With DFT-LDA, we obtain for the (010) surface of C54 TiSi2 (Fddd) (10.2 Å film) a mean NN distance of 2.490 Å, a film thickness measured between the outermost atomic centers of 9.188 Å and a shortest interatomic distance of 2.468 Å.
When bulk InN (P63mc) is measured, the band gap is 0.67 eV. With revPBE+D3(BJ), we obtain for the wurtzite InN(11-20) surface (thickness t = 7.1 Å) a calculated minimum direct band gap of 0.663 eV.